r2SCAN+rVV10 predicts that RbTaMoSe2S2 in Pmm2 has a magnetization M of 0.00 μB per atom.
r2SCAN+U predicts that Ni9O10 in P-1 has a computed band gap of 0.57 eV.
PBE0 gives BaSi4O9 in C2/m a magnetization M of 0.00 μB per atom.
DFT (r2SCAN) gives tetragonal KMn5Ge3 in #129 (remark: the magnetic order is undecided) a magnetization M of 1.11 μB per atom.
r2SCAN+rVV10 predicts that Tl2CdZnF6 in P2/c has a density ρ of 7.36 g/cm3, an energy relative to competing phases of 77 meV/atom and a cohesive energy of the solid of 3.53 eV/atom.
r2SCAN+rVV10 predicts that GaPHCl in P-3m1 has a magnetization M of 0.00 μB per atom.
an optimally tuned hybrid (PBE-based, with a spin-orbit correction) predicts that SnGe2Si in I-42d has a computed lowest direct band gap minus fundamental band gap from the optimally tuned hybrid of 0.13 eV.
HSEsol gives orthorhombic MgSi2O5 in #46 a magnetization M of 0.00 μB per atom.
r2SCAN+rVV10 predicts that a (101)-oriented surface of tetragonal Al3SbP2 in #115 (remark: may be polar) has a surface energy σ of 1.12 J m⁻².
r2SCAN+D4 predicts that rhombohedral La6Ge(OH)2As4 in #166 (no spin) has a formation energy per atom of -1.69 eV/atom.
DFT (r2SCAN) gives tetragonal Co9Ga8Sb2 in #139 a density ρ of 8.75 g/cm3, an energy relative to competing phases of 64 meV/atom, a cohesive energy of the solid of 3.82 eV/atom and a Fermi-level density of states of 0.32 per eV per atom.
hybrid DFT (HSE06) predicts that tetragonal TaMoO4 in #113 has a maximum magnetic moment on an individual atom of 1.56 μB and a saturation magnetisation μ_0M_s of 0.00 T.
r2SCAN+U predicts that LiNbO3-type PbNiO3 has an incompressibility of 151 GPa.
r2SCAN+rVV10 predicts that monoclinic Cs6Ag3Ta2SbTe12 in #9 has an average volume per atom of 41.5 Å^3/atom.
hybrid DFT (HSE06) predicts that rhombohedral RbAcTe2 in #166 has a magnetization M of 0.00 μB per atom.
DFT (r2SCAN) predicts that the (151) surface of ZrPt5Al in Cmmm has an electron work function of 4.97 eV.
DFT (r2SCAN) gives EuB2O4 in C2/c a formation energy per atom of -2.87 eV/atom.
r2SCAN+U predicts that orthorhombic ZnV3O8 in #45 (remark: the magnetic order is undecided) has a magnetization M of 0.08 μB per atom.
r2SCAN, with faces that a learned potential relaxed and DFT didn't gives cubic BaHg3ZnTe5 in #198 a 5 nm particle formation energy from slabs optimized with a machine learning potential rather than DFT of -0.527 eV/atom.
DFT (r2SCAN) predicts that rhombohedral Ta2Fe3Ge2 in #160 has an average volume per atom of 13.7 Å^3/atom.
r2SCAN+rVV10 gives SrTeSe2 in P-421m an incompressibility of 40 GPa.
hybrid DFT (HSE06) gives rhombohedral Zn2P2S6 in #148 a computed min. direct gap of 3.55 eV.
DFT (r2SCAN) predicts that the (001) surface of BaIrIn4 in Pmma has an electron work function of 2.73 eV.
r2SCAN+rVV10 gives SiB6CP6 in R3m a G of 177 GPa and a Young's modulus E of 398 GPa.